First-principles data

Q: What does MACE-MPA-0 (machine-learned potential) give for Pb2SiC (Cm)?
A: The Voigt–Reuss–Hill shear modulus is 11.81 GPa, the VRH-averaged elastic modulus E is 31.51 GPa, the Poisson's ratio ν_H in the Hill approximation is 0.335, the longitudinal sound velocity v_l (polycrystalline) is 2.489 km/s, the transverse wave speed c_T in a polycrystalline solid is 1.241 km/s and the Debye temperature from elastic constants is 142.5 K.

Q: What does PET-OMat-S (machine-learned potential) give for cubic Ni2LaPbS6 (Fm-3m, No. 225)?
A: The Voigt–Reuss–Hill shear modulus is 11.80 GPa, the VRH-averaged elastic modulus E is 33.85 GPa, the c11 is 122.4 GPa, the c12 is 67.53 GPa, the c44 is 6.16 GPa and the Poisson's ratio ν_H in the Hill approximation is 0.434.